Relaxed structures from a DFT study of a free-standing 1.75 nm thick (100) film of CoSi (P213); 32 atomic layers, both faces Co/Si-terminated and cut 0.87 Å above the next Co/Si layer, with 5.2 H atoms/nm² adsorbed in an ordered layer on the top face

They can include metastable forms, forms that only their symmetry keeps from distorting, and reference structures, such as a clean host or a free molecule. Many lattices were held, and may come from another functional.

A film (16 Co, 1 H and 16 Si atoms), relaxed in PBEsol:
33
Lattice="4.3833 0 0 0 4.3833 0 0 0 31.3" pbc="T T F"
Si 0.713 1.599 7.61
Co 1.511 3.779 7.647
Si 3.694 3.725 8.246
Co 2.865 1.565 8.435
Co 0.627 0.664 9.731
Si 1.505 2.891 9.748
Si 2.872 0.686 10.554
Co 3.747 2.838 10.608
Si 0.682 1.513 11.945
Co 1.548 3.748 11.9
Co 2.825 1.56 12.806
Si 3.692 3.704 12.756
Co 0.632 0.647 14.088
Si 1.5 2.886 14.136
Si 2.872 0.695 14.953
Co 3.74 2.839 15.002
Si 0.682 1.515 16.331
Co 1.548 3.755 16.282
Si 3.692 3.709 17.147
Co 2.826 1.564 17.197
Co 0.634 0.651 18.48
Si 1.503 2.891 18.527
Si 2.875 0.703 19.34
Co 3.744 2.849 19.385
Si 0.678 1.532 20.741
Co 1.553 3.764 20.672
Si 3.705 3.717 21.528
Co 2.816 1.552 21.554
Co 0.68 0.654 22.885
Si 1.575 2.929 23.018
Co 3.756 2.816 23.633
Si 2.898 0.61 23.699
H 0.505 1.727 24.154

A film (16 Co, 1 H and 16 Si atoms), relaxed in PBEsol:
33
Lattice="4.3833 0 0 0 4.3833 0 0 0 31.3" pbc="T T F"
Si 0.713 1.6 7.621
Co 1.512 3.779 7.658
Si 3.696 3.724 8.255
Co 2.867 1.565 8.444
Co 0.631 0.661 9.741
Si 1.508 2.889 9.758
Si 2.876 0.682 10.564
Co 3.752 2.832 10.619
Co 1.556 3.74 11.912
Si 0.69 1.505 11.957
Co 2.835 1.55 12.819
Si 3.702 3.694 12.769
Co 0.647 0.633 14.101
Si 1.514 2.873 14.149
Si 2.888 0.678 14.966
Co 3.756 2.82 15.015
Si 0.701 1.493 16.344
Co 1.568 3.733 16.295
Co 2.846 1.538 17.212
Si 3.712 3.683 17.161
Co 0.657 0.62 18.49
Si 1.524 2.862 18.542
Si 2.897 0.663 19.354
Co 3.764 2.812 19.402
Si 0.709 1.496 20.748
Co 1.572 3.728 20.692
Si 3.713 3.661 21.547
Co 2.853 1.49 21.573
Co 0.688 0.596 22.899
Si 1.551 2.824 23.034
Co 3.729 2.784 23.618
Si 2.932 0.575 23.737
H 1.232 0.667 24.346

A film (16 Co, 1 H and 16 Si atoms), relaxed in PBEsol:
33
Lattice="4.3833 0 0 0 4.3833 0 0 0 31.3" pbc="T T F"
Si 0.704 1.597 7.584
Co 1.502 3.776 7.62
Si 3.685 3.722 8.218
Co 2.856 1.564 8.408
Co 0.615 0.66 9.704
Si 1.494 2.887 9.721
Si 2.859 0.683 10.528
Co 3.736 2.834 10.581
Si 0.667 1.508 11.92
Co 1.533 3.744 11.872
Si 3.675 3.699 12.731
Co 2.809 1.556 12.781
Co 0.612 0.642 14.063
Si 1.481 2.881 14.111
Si 2.851 0.69 14.93
Co 3.718 2.833 14.977
Si 0.654 1.509 16.308
Co 1.521 3.749 16.254
Si 3.662 3.701 17.125
Co 2.795 1.559 17.171
Co 0.598 0.645 18.45
Si 1.466 2.883 18.504
Si 2.839 0.694 19.32
Co 3.704 2.837 19.363
Co 1.514 3.752 20.641
Si 0.64 1.516 20.71
Si 3.644 3.695 21.52
Co 2.781 1.545 21.55
Co 0.625 0.637 22.82
Si 1.443 2.876 22.976
Si 2.873 0.625 23.722
Co 3.638 2.824 23.697
H 2.959 1.957 24.861

A film (16 Co, 1 H and 16 Si atoms), relaxed in r2SCAN:
33
Lattice="4.3833 0 0 0 4.3833 0 0 0 31.3" pbc="T T F"
Si 0.693 1.602 7.594
Co 1.496 3.782 7.623
Si 3.682 3.724 8.221
Co 2.848 1.566 8.416
Co 0.612 0.658 9.707
Si 1.489 2.887 9.724
Si 2.855 0.681 10.535
Co 3.732 2.833 10.585
Si 0.662 1.51 11.924
Co 1.53 3.744 11.876
Si 3.673 3.699 12.735
Co 2.805 1.556 12.784
Co 0.608 0.641 14.064
Si 1.479 2.879 14.112
Si 2.848 0.689 14.933
Co 3.717 2.832 14.978
Si 0.653 1.51 16.306
Co 1.521 3.75 16.254
Si 3.664 3.703 17.126
Co 2.795 1.56 17.17
Co 0.601 0.646 18.448
Si 1.469 2.884 18.5
Si 2.842 0.695 19.318
Co 3.707 2.839 19.36
Co 1.52 3.755 20.638
Si 0.645 1.521 20.702
Co 2.786 1.548 21.546
Si 3.651 3.699 21.517
Co 0.626 0.645 22.809
Si 1.445 2.885 22.965
Si 2.872 0.623 23.718
Co 3.638 2.82 23.695
H 2.994 1.909 24.857

A film (16 Co, 1 H and 16 Si atoms, net moment 3.2 μB), relaxed in r2SCAN:
33
Lattice="4.3833 0 0 0 4.3833 0 0 0 31.3" pbc="T T F"
Si 0.685 1.605 7.56
Co 1.517 3.805 7.585
Si 3.705 3.734 8.166
Co 2.84 1.589 8.438
Co 0.597 0.652 9.702
Si 1.486 2.89 9.717
Si 2.849 0.682 10.533
Co 3.745 2.826 10.592
Si 0.655 1.51 11.934
Co 1.519 3.751 11.866
Si 3.663 3.704 12.741
Co 2.797 1.559 12.784
Co 0.606 0.644 14.067
Si 1.476 2.884 14.116
Si 2.844 0.695 14.935
Co 3.713 2.84 14.979
Si 0.653 1.518 16.307
Co 1.52 3.757 16.259
Si 3.667 3.711 17.126
Co 2.797 1.565 17.172
Co 0.605 0.654 18.453
Si 1.47 2.89 18.498
Si 2.844 0.702 19.313
Co 3.708 2.842 19.364
Co 1.535 3.768 20.641
Si 0.653 1.528 20.702
Si 3.668 3.701 21.504
Co 2.79 1.565 21.582
Co 0.613 0.625 22.803
Si 1.464 2.887 22.99
Si 2.833 0.604 23.701
Co 3.68 2.807 23.747
H 2.961 1.784 24.864

A film (16 Co, 1 H and 16 Si atoms), relaxed in PBEsol:
33
Lattice="4.3833 0 0 0 4.3833 0 0 0 31.3" pbc="T T F"
Si 0.712 1.609 7.617
Co 1.51 3.787 7.652
Si 3.693 3.733 8.251
Co 2.865 1.574 8.44
Co 0.627 0.67 9.736
Si 1.504 2.898 9.753
Si 2.871 0.692 10.56
Co 3.747 2.843 10.613
Co 1.546 3.751 11.905
Si 0.68 1.516 11.951
Co 2.823 1.562 12.812
Si 3.69 3.705 12.762
Co 0.629 0.646 14.093
Si 1.497 2.885 14.141
Si 2.868 0.691 14.959
Co 3.736 2.834 15.007
Si 0.676 1.507 16.338
Co 1.544 3.747 16.286
Co 2.818 1.554 17.203
Si 3.686 3.695 17.155
Co 0.625 0.634 18.479
Si 1.492 2.874 18.537
Si 2.87 0.681 19.347
Co 3.735 2.823 19.4
Si 0.673 1.501 20.749
Co 1.558 3.745 20.677
Co 2.808 1.517 21.583
Si 3.68 3.663 21.565
Co 0.663 0.593 22.851
Si 1.468 2.812 23.115
Si 2.915 0.54 23.747
Co 3.655 2.707 23.707
H 3.751 3.021 25.161

A film (16 Co, 1 H and 16 Si atoms), relaxed in r2SCAN:
33
Lattice="4.3833 0 0 0 4.3833 0 0 0 31.3" pbc="T T F"
Si 0.704 1.607 7.63
Co 1.507 3.787 7.66
Si 3.693 3.727 8.256
Co 2.86 1.57 8.451
Co 0.625 0.663 9.742
Si 1.502 2.891 9.759
Si 2.868 0.683 10.569
Co 3.745 2.835 10.62
Co 1.544 3.745 11.91
Si 0.677 1.512 11.957
Co 2.821 1.556 12.817
Si 3.689 3.701 12.768
Co 0.627 0.641 14.097
Si 1.497 2.879 14.144
Si 2.866 0.688 14.963
Co 3.735 2.831 15.01
Si 0.674 1.508 16.336
Co 1.543 3.748 16.287
Co 2.816 1.557 17.201
Si 3.687 3.699 17.155
Co 0.622 0.64 18.476
Si 1.491 2.878 18.531
Si 2.866 0.687 19.341
Co 3.731 2.831 19.395
Si 0.67 1.514 20.738
Co 1.557 3.757 20.671
Co 2.805 1.53 21.575
Si 3.678 3.673 21.559
Co 0.656 0.602 22.833
Si 1.471 2.823 23.115
Si 2.904 0.549 23.73
Co 3.657 2.712 23.705
H 3.827 2.985 25.15

A film (16 Co, 1 H and 16 Si atoms, net moment 3.2 μB), relaxed in r2SCAN:
33
Lattice="4.3833 0 0 0 4.3833 0 0 0 31.3" pbc="T T F"
Si 0.698 1.602 7.585
Co 1.53 3.803 7.609
Si 3.718 3.731 8.185
Co 2.853 1.586 8.463
Co 0.609 0.647 9.728
Si 1.497 2.887 9.741
Si 2.86 0.677 10.558
Co 3.757 2.821 10.619
Co 1.53 3.745 11.892
Si 0.666 1.504 11.959
Co 2.808 1.552 12.812
Si 3.674 3.697 12.766
Co 0.615 0.635 14.095
Si 1.485 2.874 14.14
Si 2.852 0.683 14.96
Co 3.722 2.828 15.007
Si 0.662 1.504 16.333
Co 1.527 3.743 16.286
Si 3.671 3.698 17.147
Co 2.807 1.555 17.203
Co 0.597 0.629 18.484
Si 1.477 2.875 18.522
Si 2.851 0.698 19.351
Co 3.72 2.836 19.425
Co 1.554 3.761 20.655
Si 0.652 1.514 20.755
Co 2.77 1.562 21.579
Si 3.664 3.686 21.588
Co 0.668 0.594 22.834
Si 1.493 2.819 23.254
Co 3.684 2.739 23.718
Si 2.92 0.581 23.755
H 4.027 2.94 25.142
